formula; theory; remark; result
splitting of CHCCH* into co-products CHC* and CH* on the (10-11) face of ruthenium; harmonic transition-state theory on r²SCAN+rVV10//rev-vdW-DF2; "the same calculation in rev-vdW-DF2 missed its lab check on barriers; no saddle, as the path falls straight to the products"; "log10(k_1/s⁻¹), forward step, T = 200 °C 5.4; log10(k_1/s⁻¹), forward step, T = 300 °C 6.7; log10(k_1/s⁻¹), forward step, T = 400 °C 7.7; 300 °C reverse rate constant per site at unit coverages, log10(k/s⁻¹) -1.5"
the reaction MoO2F2* → MoO2F* + F* on Mo(110); harmonic transition-state theory on RPBE//rev-vdW-DF2; "the saddle has no imaginary mode on a rigid slab; it probably has a faster way to split"; "log10(k_1/s⁻¹), forward step, T = 200 °C 8.0; log10(k_1/s⁻¹), forward step, T = 300 °C 8.9; log10(k_1/s⁻¹), forward step, T = 400 °C 9.5; 300 °C reverse rate constant per site at unit coverages, log10(k/s⁻¹) 6.7; base-10 logarithm of the reactive sticking coefficient at 300 °C 0.0"